{"formula": "rhombohedral MgSi2", "sg": "R-3m, rhombohedral", "xc": "PBEsol", "D(E) averaged from about 0.2 eV below to about 0.2 eV above E_F [states/eV per atom]": 0.272, "mean Fermi velocity ⟨v_F⟩ [10⁵ m/s]": 7.904}
{"formula": "monoclinic MgSn2O3", "sg": "P2_1/m, monoclinic", "xc": "SevenNet-l3i5 (machine-learned potential)", "average volume per atom [Å³ per atom]": 19.5}
{"formula": "rhombohedral InAg7O4", "sg": "R-3m, rhombohedral", "xc": "PBE", "electron effective mass m* [m_0]": 0.29}
{"formula": "orthorhombic ordered Sn0.25Si0.75O2", "sg": "Cmmm, orthorhombic", "case": "uniaxial [100] strain of +1.2%", "xc": "SCAN", "calculated E_g [eV]": 4.23}
{"formula": "orthorhombic InAl2PAs2", "sg": "Imm2, orthorhombic", "xc": "SCAN", "calculated minimum direct band gap [eV]": 1.725}
{"formula": "monoclinic CoMnV2O7", "sg": "C2, monoclinic", "xc": "PBEsol", "D(E) averaged from about 0.4 eV below to about 0.4 eV above E_F [states/eV per atom]": 0.496, "spin polarization near the Fermi level [%]": -47.04, "maximum spin magnetic moment on a single atom [Bohr magnetons]": 3.604}
{"formula": "tetragonal Ni2SO", "sg": "P4/mmm, tetragonal", "xc": "PBE", "remark": "doubtful", "D(E) averaged from about 0.2 eV below to about 0.2 eV above E_F [states/eV per atom]": 0.800, "mean Fermi velocity ⟨v_F⟩ [10⁵ m/s]": 4.723, "arithmetic mean of the Voigt and Reuss shear moduli [GPa]": 45.30, "polycrystalline Young's modulus (Hill) [GPa]": 124.3, "C11 [GPa]": 219.0, "C12 [GPa]": 162.8}
{"formula": "tetragonal TaZr2N3", "sg": "I4/mmm, tetragonal", "case": "uniaxial [100] strain of +1.5%", "xc": "r2SCAN", "cell length c [Å]": 13.55, "D_calc [g/cm^3]": 9.652, "mean nearest-neighbour (NN) spacing [Å]": 2.230, "min. Ta–1NN distance [Å]": 2.241, "longest Ta–neighbour distance in the first coordination sphere [Å]": 2.269, "strain averaged over the two transverse directions [%]": -0.503}